Simulation summary

MgIn14Sn [Amm2] was studied in r2SCAN meta-GGA, where its mean Bader charge (Mg) equals 1.40 e, its mean Bader charge (In) equals -0.07 e and its mean Bader charge (Sn) equals -0.47 e. Within r2SCAN meta-GGA, Mg2CuZn3 [R-3m] is found to have a reflectance (450 nm) of 76 %, a reflectance (550 nm) of 73 %, a reflectance (633 nm) of 74 % and a reflectance (650 nm) of 74 %. Within r2SCAN+rVV10, SrAs2 [P21/m] is found to have a field gradient Vzz (Sr) of -1.39 ×10²¹ V/m², a field gradient's asymmetry (Sr) of 0.88, a quadrupole coupling size (Sr) of 10.3 MHz and a highest NQR line (Sr) of 1.60 MHz. Within r2SCAN meta-GGA, CaPd3Ge [P4mm] is found to have a reflectance (450 nm) of 54 %, a reflectance (550 nm) of 61 %, a reflectance (633 nm) of 60 % and a reflectance (650 nm) of 60 %.